{"compound": "LiH2AsOF6", "space_group": "Imma", "system": "Mg substituting for Li, 1 in 4", "method": "DD-RSH-CAM", "remark": "doubtful", "calculated largest E_g near the Fermi energy [eV]": 5.574}
{"compound": "Ra2CaSeO6", "space_group": "Fm-3m", "system": "(110) surface, 8.8 Å film", "method": "HSE06", "calculated minimum direct band gap [eV]": 2.973}
{"compound": "hexagonal WN", "space_group": "No. 187", "system": "Ag-on-W substitution, 1 in every 18 substituted", "method": "PBEsol", "density of electronic states g(E) within roughly 0.4 eV on either side of the Fermi level [states/eV per atom]": 0.423}
{"compound": "Mg2CdO3", "space_group": "No. 9", "system": "(010) face, 5.0 Å thick film", "method": "HSE06", "calculated E_g [eV]": 3.2}
{"compound": "Fe2Pt3Ni3", "space_group": "Pmmm", "system": "neutral Pt-on-Ni antisite (site 3 of 3), 32-atom cell", "method": "SOGGA", "density of electronic states g(E) within roughly 0.4 eV on either side of the Fermi level [states/eV per atom]": 0.981, "spin polarisation in the vicinity of the Fermi level [%]": -50.92, "total magnetic moment per cell [Bohr magnetons]": 37.87, "largest single-site spin moment (m_max) [Bohr magnetons]": 3.090}
{"compound": "NbRu5NiAl5", "space_group": "I-4m2", "system": "neutral Al vacancy (site 2 of 3), 24-atom cell, from the pure elements", "method": "r²SCAN+rVV10", "ΔE_f [eV]": 4.2}
{"compound": "Hf4Ti4C5", "space_group": "No. 160", "system": "Mo-on-Ti substitution (3-fold site), Mo doping level: 25%", "method": "AM05", "density of electronic states g(E) within roughly 0.4 eV on either side of the Fermi level [states/eV per atom]": 0.371}
{"compound": "Ca2Pt2Cd", "space_group": "Immm", "method": "PBEsol", "E_f [eV atom⁻¹]": -0.8}
{"compound": "HfTi4C5", "space_group": "C2/m", "system": "(100) surface, 8.9 Å film", "method": "HISS", "remark": "doubtful: it includes the strain energy of another functional's geometry", "surface formation energy [J/m2]": 4.5}
{"compound": "CuHgO2", "space_group": "No. 12", "system": "(010) face, 4.5 Å thick film", "method": "HSE06", "calculated E_g [eV]": 1.2}
{"compound": "Fe2CoAl", "space_group": "F-43m", "method": "HISS", "density of electronic states g(E) within roughly 0.2 eV on either side of the Fermi level [states/eV per atom]": 0.555, "spin polarisation in the vicinity of the Fermi level [%]": -60.55, "largest single-site spin moment (m_max) [Bohr magnetons]": 3.025}
{"compound": "NaNbRhIn", "space_group": "No. 216", "method": "PBEsol", "remark": "doubtful", "electron effective mass m* [m_e]": 0.17}
{"compound": "CaAl2Se4", "space_group": "No. 97", "method": "SCAN", "remark": "doubtful: it includes the strain energy of another functional's geometry", "E_f [eV atom⁻¹]": -1.4}
{"compound": "Cd3Ga2GeO8", "space_group": "Cm", "system": "neutral O vacancy (site 5 of 8), 28-atom cell, from the pure elements", "method": "r²SCAN+rVV10", "ΔE_f [eV]": 3.2}
{"compound": "Hf3S2SeTe3", "space_group": "No. 8", "system": "neutral Te antisite on the S site (site 2 of 2), 27-atom host supercell", "method": "optB88-vdW", "density of electronic states g(E) within roughly 0.4 eV on either side of the Fermi level [states/eV per atom]": 0.178}
{"compound": "PtNi3", "space_group": "No. 139", "system": "neutral vacancy on the Ni sublattice (site 3 of 3), nickel-rich, 32 atoms/cell", "method": "PET-OMat-S (machine-learned potential)", "ΔE_f [eV]": 1.3}
{"compound": "BaSrMg2Si2", "space_group": "P4mm", "system": "neutral Ba vacancy, 24-atom cell, from the pure elements", "method": "LDA", "remark": "doubtful: it includes the strain energy of another functional's geometry", "ΔE_f [eV]": 3.2}
{"compound": "Mg2La3Ag", "space_group": "P4/mmm", "method": "PET-OMAD-S (machine-learned potential)", "C11 [GPa]": 44.91, "C12 [GPa]": 44.68, "C13 [GPa]": 34.18, "C33 [GPa]": 37.61, "C44 [GPa]": 23.41}
{"compound": "Hf2Nb2CN3", "space_group": "P2/m", "system": "neutral N-on-C antisite, 32-atom cell", "method": "r2SCAN", "density of electronic states g(E) within roughly 0.4 eV on either side of the Fermi level [states/eV per atom]": 0.376}
{"compound": "Ba2HfSe4", "space_group": "No. 11", "system": "neutral vacancy on the Hf sublattice, relative to the pure elements, supercell of 28 atoms", "method": "PET-OMat-S (machine-learned potential)", "ΔE_f [eV]": 5.3}
{"compound": "Cu2MnZrS4", "space_group": "No. 42", "system": "Zn-on-Cu substitution, 1 in every 8 substituted", "method": "PBEsol+DMFT", "highest long-lived on-site d-electron moment in the paramagnetic (PM) phase [Bohr magnetons]": 4.643, "instantaneous d-shell moment (maximum over sites) [Bohr magnetons]": 4.684}
{"compound": "MgAgSe2O6", "space_group": "C2/m", "system": "Sb substituting for Se, 1 in 6", "method": "r2SCAN", "a-axis lattice constant [Å]": 8.458, "unit cell dimension b [Å]": 5.463, "length of lattice vector c [Å]": 6.415, "average distance from the dopant site to its 3 nearest neighbors [Å]": 1.955, "ΔV/V (per-atom volumes) [%]": 0.867}
{"compound": "Be12Au", "space_group": "No. 139", "system": "Cd-on-Au substitution, 1 in every 4 substituted", "method": "r²SCAN+D3(BJ)", "ΔE_sub [eV]": 1.4}
{"compound": "VZn5Pt3", "space_group": "No. 44", "method": "HSE06", "density of electronic states g(E) within roughly 0.4 eV on either side of the Fermi level [states/eV per atom]": 0.277, "spin polarisation in the vicinity of the Fermi level [%]": -2.51, "largest single-site spin moment (m_max) [Bohr magnetons]": 2.332}